First-principles data

r2SCAN+rVV10 gives Rb3PaU2S6 (C2/m, no. 12) a density of states at the Fermi level with spin-orbit coupling of 0.29 per eV per atom. DFT-r2SCAN gives Hf3MnFe8 (R3m, no. 160) a density of states at the Fermi level with spin-orbit coupling of 0.36 per eV per atom and a cohesive energy including spin-orbit coupling of 5.05 eV per atom. r2SCAN+rVV10 predicts that Sr6Bi2PS (P21/c) has a density of states at the Fermi level with spin-orbit coupling of 0.31 per eV per atom. r2SCAN+rVV10 predicts that Tl3PuBr2Cl6 (C2/m, no. 12) has a density of states at the Fermi level with spin-orbit coupling of 0.58 per eV per atom. DFT-r2SCAN predicts that AgAuF (P3m1, no. 156) has a density of states at the Fermi level with spin-orbit coupling of 0.13 per eV per atom. DFT-r2SCAN predicts that Am2O2Br (C2/m, no. 12) has a density of states at the Fermi level with spin-orbit coupling of 0.92 per eV per atom. DFT-r2SCAN gives LaAgAu (P-6m2, no. 187) a density of states at the Fermi level with spin-orbit coupling of 0.74 per eV per atom. DFT-r2SCAN gives YNb2Ir2 (I4/mmm, no. 139) a density of states at the Fermi level with spin-orbit coupling of 0.65 per eV per atom and a cohesive energy including spin-orbit coupling of 6.56 eV per atom. DFT-r2SCAN predicts that In5Ga4Bi2 (C2/m, no. 12) has a density of states at the Fermi level with spin-orbit coupling of 0.36 per eV per atom. DFT-r2SCAN predicts that Ti2Pt3Zn2 (R-3m) has a density of states at the Fermi level with spin-orbit coupling of 0.49 per eV per atom and a cohesive energy including spin-orbit coupling of 4.71 eV per atom. DFT-r2SCAN gives Pa4PuO10 (R-3m, no. 166) a density of states at the Fermi level with spin-orbit coupling of 0.73 per eV per atom. DFT-r2SCAN predicts that hexagonal Ti6Sn5 has a density of states at the Fermi level with spin-orbit coupling of 0.65 per eV per atom.